Computed values

compound, symmetry, system, method, remark, result
MoAu5, Cmmm, -, DFT (r2SCAN), not the ground state; doubtful: two programs disagree under PBEsol, DOS within ~0.2 eV of EF 0.485 states/eV per atom
PtRhCu2, Cmmm, -, optB88-vdW, -, DOS within ~0.2 eV of EF 1.495 states/eV per atom; average Fermi velocity 2.627 10⁵ m/s
La2RuZn3, R-3m, -, DFT (r2SCAN), -, "DOS within ~0.2 eV of EF 0.766 states/eV per atom; direction-averaged ωp 4.189 eV; ħω_p,ab 4.465 eV; Drude plasma frequency for light polarized along c 3.573 eV; directionally averaged resistivity–mean free path product 11.87 10⁻¹⁶ Ω m²; ρλ figure of merit for basal-plane transport 11.01 10⁻¹⁶ Ω m²"
NiCuSn, I4/mmm, -, DFT (PBEsol), -, DOS within ~0.2 eV of EF 0.416 states/eV per atom
RuIr7, Fm-3m, -, DFT (r2SCAN), doubtful, DOS within ~0.2 eV of EF 0.920 states/eV per atom
TiAl2, P6/mmm, -, DFT (r2SCAN), -, DOS within ~0.2 eV of EF 0.867 states/eV per atom; average Fermi velocity 2.922 10⁵ m/s
L12 TiIr3, -, at 20 GPa, OFR2, -, DOS within ~0.2 eV of EF 0.621 states/eV per atom; average Fermi velocity 5.154 10⁵ m/s
RhSn2, Fm-3m, biaxially strained by -2% in the (001) plane, DFT (r2SCAN), -, DOS within ~0.2 eV of EF 0.351 states/eV per atom; average Fermi velocity 8.826 10⁵ m/s; energy difference ΔE with respect to the unstrained lattice 7.824 meV per atom; average of the two in-plane principal stresses (tension taken as positive) -3.115 GPa